Computed values

Within r2SCAN+rVV10, NbAsO4 in P-1 is found to have an enthalpy of formation of -2.2 eV atom⁻¹.